Computed values

## tetragonal PPd5Tl (P4/mmm, no. 123)
DFT-r2SCAN results
density: 11.46 g/cm³
ΔE vs. competing phases: -39 meV per atom
cohesive energy: 4.15 eV atom⁻¹
total DOS at the Fermi energy: 0.15 per eV per atom

## rhombohedral CrIn3Mg2S8 (R-3m, no. 166)
DFT-HSE06 results
Λ at κ_cum/κL = 0.5 (HSE06 phonon BTE, 300 K): 163.0 nm
relative weight of the four-phonon channel in the scattering of phonons that carry heat, from HSE06-based Boltzmann transport at 300 K: 6.7 %